r2SCAN+rVV10 gives Si-B-O glass (cation ratio Si:B = 53:47) (remark: a learned potential made the glass; the cells have voids) a mean Born charge (B) of 2.20 e, a mean Born charge (O) of -1.55 e and a mean Born charge (Si) of 3.21 e.

HSE predicts that nitrogen on the oxygen site in WO3 glass (remark: this method failed its lab check; a learned potential made the glass) has a standard deviation over sites of the transition level above valence band (+1/0) of 0.41 eV, a standard deviation over sites of the transition level above valence band (0/-1) of 0.38 eV and a standard deviation over sites of the transition level above valence band (+1/-1) of 0.32 eV.

HSE gives chlorine on the oxygen site in Al3NO3 glass (mean across sites) (remark: this method missed its lab check in oxides; a learned potential made the glass; only 1 of 6 sites gave a value) a vertical level above valence band (charge 0 to +1) of 1.88 eV and a vertical level below conduction band (charge 0 to +1) of 2.79 eV.

HSE predicts that iron at an interstitial site in HfO2 glass (mean across sites) (remark: this method failed its lab check; a learned potential made the glass) has an effective correlation energy U (charge +3) of 1.80 eV, an effective correlation energy U (charge +2) of 2.04 eV and an effective correlation energy U (charge +1) of 0.81 eV.